Computed values

According to WC, Cu₃Ni in Pm3̄m has a theoretical energy band gap of 0.00 eV. As measured, Cu0.75Ni0.25 (alloy, Fm-3m) has a band gap of 0 eV (metallic, no gap).